## Mn-doped 3C-SiC (F-43m) with 3.12% of the C sites substituted (1.5×10²¹ cm⁻³), periodic array of neutral dopants, at the undoped r2SCAN lattice, site symmetry m, no spin-orbit coupling
TASK on r2SCAN geometries results
remark: not checked against measurements; another form is close in energy, and other methods may prefer it
calculated mean energy of the lowest minority-spin Mn d level in the gap (above the valence band edge): 0.56 eV
calculated bottom of the lowest minority-spin Mn d level in the gap (above the valence band edge): 0.36 eV
calculated top of the lowest minority-spin Mn d level in the gap (above the valence band edge): 0.720 eV
filling of the lowest minority-spin Mn d level in the gap: 100 %
share on Mn of the lowest minority-spin Mn d level in the gap: 50 %